vdW-DF-C09 run on trigonal ordered W0.75Mo0.25S0.5Se1.5 (P3m1), O_i^0 center, supercell size: 36 atoms finished: calculated maximum gap around the Fermi energy = 0.597 eV, calculated occupied-unoccupied gap = 0.597 eV
DFT-r2SCAN run on tetragonal ordered Cd0.8Zn0.2Se (I-4m2), P_Se center (site 1 of 3), 4% P-doped finished: calculated maximum gap around the Fermi energy = 1.060 eV, calculated occupied-unoccupied gap = 0.000 eV
DFT-PBEsol run on orthorhombic ordered In0.75Al0.25P0.5As0.5 (Pmm2) finished: calculated maximum gap around the Fermi energy = 0.514 eV, calculated occupied-unoccupied gap = 0.514 eV
PBE0@PBE run on willemite-II Si3N4 (I-43d) finished: calculated maximum gap around the Fermi energy = 6.223 eV, calculated occupied-unoccupied gap = 6.223 eV [measured: Si3N4 (amorphous): band gap = 5.0 eV (approximate value)]